Calculated properties

Ti2GeSi3 [C2], -4.5% biaxial strain in the (001) plane | PBEsol | d_max from Ti to its first coordination shell: 2.676 angstrom | strain along the (001) plane normal: 1.398 %